Computed values

DFT (PBEsol) gives Au2ZnSiS4 (I-42m, no. 121) (at 6 GPa) an electron effective mass of 0.11 m_e.